DFT results

r²SCAN predicts that monoclinic HfB₂O₅ [#4] has an energy of formation of -2.99 eV per atom. HSE gives orthorhombic Cs₂ZnSn [#63] an energy of formation of -0.19 eV per atom. HSE predicts that Ba4Mg2B3C9O15N9 [P1] has an energy of formation of -1.63 eV per atom. r²SCAN+rVV10 predicts that monoclinic RbTl₂LaSeS₂ [#11] has an energy of formation of -1.40 eV per atom. r²SCAN predicts that Nb3TcSi8 [I4/mmm] has an energy of formation of -0.45 eV per atom. r²SCAN+rVV10 predicts that monoclinic Cs₃BiTe₃ [#15] has an energy of formation of -0.96 eV per atom. r²SCAN gives monoclinic Sc₁₄TiS₁₈ [#12] an energy of formation of -2.17 eV per atom. r²SCAN gives CdZn2Sb3 [P21/c] an energy of formation of -0.07 eV per atom. r²SCAN gives tetragonal Pd₂HfS₄ [#88] an energy of formation of -0.99 eV per atom. r²SCAN+U predicts that orthorhombic LaMnGeO₅ [#55] has an energy of formation of -2.63 eV per atom. r²SCAN+rVV10 predicts that β-Hg(IO₃)₂ has an energy of formation of -0.40 eV per atom. r²SCAN predicts that tetragonal Y₅Ga₃ [#140] has an energy of formation of -0.60 eV per atom. r²SCAN gives orthorhombic InMo₃Se₆ [#38] an energy of formation of -0.59 eV per atom. r²SCAN gives triclinic TaNbO₅ [#2] an energy of formation of -2.99 eV per atom. r²SCAN predicts that rhombohedral LiScS₂ [#166] has an energy of formation of -2.02 eV per atom. r²SCAN+rVV10 predicts that rhombohedral LiVS₂ [#166] has an energy of formation of -1.37 eV per atom. r²SCAN+U predicts that orthorhombic LiPdCrO₄ [#74] has an energy of formation of -1.47 eV per atom. r²SCAN gives CaHfGe2S6 [R3] an energy of formation of -1.15 eV per atom. r²SCAN predicts that hexagonal Ba₅Y₃Zn₃TaO₁₅ [#186] has an energy of formation of -2.95 eV per atom. r²SCAN+rVV10 gives β-V₂O₅ an energy of formation of -2.49 eV per atom. As measured, V2O5 (Pmmn) has a formation enthalpy of -370.6 kcal/mol (298.15 K). r²SCAN predicts that orthorhombic CdSnP₂ [#33] has an energy of formation of -0.17 eV per atom. In experiments on CdSnP2 (I-42d), the formation enthalpy is -89.8 kJ/mol. r²SCAN+rVV10 gives trigonal GaAsHBr [#156] an energy of formation of -0.43 eV per atom. r²SCAN predicts that Mg2PN3 [Cmc21] has an energy of formation of -1.12 eV per atom. r²SCAN gives tetragonal Sr₃Ni₂(CN₂)N₂ [#115] an energy of formation of -0.74 eV per atom. GGA-PBEsol gives Cr4AlB4 [Immm] an energy of formation of -0.55 eV per atom. r²SCAN0 predicts that orthorhombic CaCd₂(O₂)₃ [#61] has an energy of formation of -1.12 eV per atom. r²SCAN+rVV10 gives orthorhombic Li₂MgGe₃ [#63] an energy of formation of -0.27 eV per atom. r²SCANh predicts that monoclinic Ag₂NiGa₂Te₅ [#5] has an energy of formation of -0.33 eV per atom. r²SCAN predicts that tetragonal NaAlO₂ [#122] has an energy of formation of -2.80 eV per atom. Experimentally, NaAlO2 (Pna21) has a formation enthalpy of -1133 kJ/mol (298 K). r²SCAN+rVV10 predicts that rhombohedral KTlSe [#160] has an energy of formation of -0.85 eV per atom. r²SCAN gives trigonal CoAl₅(BO₃)₆ [#147] an energy of formation of -2.78 eV per atom. r²SCAN+rVV10 predicts that Al2GeSe [Pmc21] has an energy of formation of -0.41 eV per atom.